First-principles data

| formula | space group | system | theory | E_form [eV] |
|---|---|---|---|---|
| K5TlBi4S10 | R-3m | neutral Bi vacancy, Bi-rich | r2SCAN+rVV10 | 4.01 |
| O8P2V3 | Cmc21 | Vac(V) (q = 0) center, V-rich regime | r2SCAN+U | 0.60 |
| CrVS3 | P21/m | neutral V vacancy, V-rich | r²SCAN | 3.53 |
| Ba3NaS4SiSr | I-4 | V(S) (q = 0) center, S-rich regime | r²SCAN | 4.97 |
| B2Ga2O7Rb2 | P21/c | V(Ga) (q = 0) center, Ga-rich regime | r²SCAN | 8.65 |
| FeMgO2 | Pmma | V(Fe) (q = 0) center, Fe-rich regime | r2SCAN+U | 0.75 |
| Sc2InS | R-3m | neutral In vacancy, In-rich | r²SCAN | 2.32 |
| HgIn4MgSe8 | Pm | V(In) (q = 0) center, In-rich regime | r2SCAN+rVV10 | 3.21 |
| perovskite HgO3Ti | R-3c | V(O) (q = 0) center, O-rich regime | r²SCAN | 2.67 |
| GeTe5Zn3 | P1 | V(Ge) (q = 0) center, Ge-rich regime | r2SCAN+rVV10 | 2.03 |
| Au3CuHf5 | I4mm | V(Cu) (q = 0) center, Cu-rich regime | r²SCAN | 1.41 |
| OsSTe | P213 | V(Te) (q = 0) center, Te-rich regime | r2SCAN+rVV10 | 4.71 |
| Pt3In5 | I4/m | neutral Pt vacancy, Pt-rich | r²SCAN | -0.12 |
| Cs2Li3WAs3Se | Pc | neutral Se vacancy, Se-rich | r²SCAN | 3.82 |
| Au3CuTi4 | Pmm2 | V(Cu) (q = 0) center, Cu-rich regime | GGA-PBEsol | 1.86 |
| Ca2Ge3O8 | C2/m | V(O) (q = 0) center, O-rich regime | r²SCAN | 4.59 |